Crystal & Symmetry & Theory & Enthalpy of formation [eV atom⁻¹] \\
\hline
Mg2O8Ta2V & C2/c, monoclinic & PBE+U & -3.13 \\
Bi4SSb2Te8 & C2/m, monoclinic & r2SCAN+rVV10 & -0.24 \\